{"formula": "TaInCa2O6", "sg": "C2/m", "xc": "r2SCAN", "electron effective mass at 22° from c* [mₑ]": 0.59, "b-axis electron effective mass [mₑ]": 0.65, "effective mass m_n* for electrons 2° away from [10−1] [mₑ]": 0.75}
{"formula": "In2MnGeO6", "sg": "R3", "xc": "r2SCAN+U shifted to the HSE06 gap", "calculated onset energy in excess of the band gap E_g [eV]": 1.20, "energy at which direct absorption first reaches 10 per micrometre [eV]": 4.50, "direct optical absorption coefficient α at λ = 589 nm [per μm]": 0.076, "ideal solar cell efficiency for a 0.5 μm thick absorber with direct absorption only [%]": 7.0}
{"formula": "IrRh3Ti4", "sg": "P4/mmm", "xc": "r2SCAN", "CIELAB lightness L*": 76, "color coordinate a*": 2, "CIELAB b*": 0.00, "CIELAB chroma": 2}
{"formula": "TiVMoZn", "sg": "P4mm", "xc": "r2SCAN", "ΔE_f [eV atom⁻¹]": -0.14}
{"formula": "Pu2CsBr5", "sg": "Immm", "xc": "r2SCAN+rVV10", "Pu-projected spin moment magnitude from a calculation with spin-orbit coupling [Bohr magnetons]": 5.31, "net spin magnetic moment including spin–orbit interaction [μB per formula unit]": 11.74}
{"formula": "Al7Zr", "sg": "Fm-3m", "xc": "r2SCAN", "Re ε_r at 633 nm wavelength": -24, "absorptive part ε_2 of the complex permittivity for 633 nm light": 20}
{"formula": "YPd9Al2", "sg": "P4/mmm", "xc": "r2SCAN", "average Bader volume of Y [Å^3]": 13.0, "average Bader volume of Pd [Å^3]": 17.4, "average Bader volume of Al [Å^3]": 7.5}
{"formula": "TiKCl4", "sg": "C2/c", "xc": "r2SCAN+U+rVV10 shifted to the HSE06 gap", "RI (long-wavelength limit)": 1.66, "ion-clamped dielectric constant": 2.77, "optical constant n at 589 nm": 1.70, "long-wavelength birefringence": 0.048, "Δn(589 nm)": 0.059, "energy at which direct absorption first reaches 1 per micrometre [eV]": 2.94}
{"formula": "AgPdSc", "sg": "Cmcm", "xc": "r2SCAN", "remark": "metallic, and in good metals electrons carry most of the heat", "bulk-to-shear modulus ratio": 3.40, "speed of longitudinal sound waves [km/s]": 4.36, "transverse elastic wave velocity v_t [km/s]": 2.00, "average elastic wave velocity v_m [km/s]": 2.26, "Debye temperature T_D [K]": 259, "lower limit of lattice thermal conductivity [W m⁻¹ K⁻¹]": 0.69}
{"formula": "Ru2La2Ge", "sg": "C2/c", "xc": "r2SCAN", "C_abs/V of a small sphere in water (400–700 nm) [μm²/μm³]": 11, "C_abs/V of a small sphere in water (700–1350 nm) [μm²/μm³]": 3.6}
{"formula": "HgTl6Br8", "sg": "R-3", "xc": "r2SCAN+rVV10 shifted to the HSE06 gap", "energy at which direct absorption first reaches 1 per micrometre [eV]": 2.82, "calculated onset energy in excess of the band gap E_g [eV]": 0.19, "energy at which direct absorption first reaches 10 per micrometre [eV]": 3.05, "direct optical absorption coefficient α at λ = 589 nm [per μm]": 0.00, "ideal solar cell efficiency for a 0.5 μm thick absorber with direct absorption only [%]": 6.2}
{"formula": "Zr2ZnAl", "sg": "I4/mmm", "xc": "r2SCAN", "magnitude of C_Q(Zn) [MHz]": 9.35, "highest Zn NQR frequency [MHz]": 2.81, "V_zz(Al) [×10²¹ V/m²]": -2.27, "(V_xx − V_yy)/V_zz at the Al site": 0.00, "magnitude of C_Q(Al) [MHz]": 8.04, "highest Al NQR frequency [MHz]": 2.41}